Computed values

silicon carbide in #186, hexagonal wurtzite, tensile loading parallel to [10-10], cell otherwise free to deform | DFT (r2SCAN) (remark: this method missed its lab check) | ideal tensile strength (first peak of the true stress): 55.4 GPa | ratio of the ideal strength to the Young's modulus: 0.108
Hf(NMe2)4 adsorbed on bare tetragonal W2N(001), of the β-Mo2N type, adsorbed without dissociation, 0.68/nm² | rev-vdW-DF2 (remark: the same calculation in r2SCAN+rVV10 missed its lab check; the surface is metastable, as it has a lower form) | adsorption energy (negative if bound): -4.20 eV